tetragonal Cd8Tl5Te5F11 (P-4m2, no. 115), carriers: holes / HSE (remark: or more) / HSE06 hole effective mass along the heaviest direction 50 m₀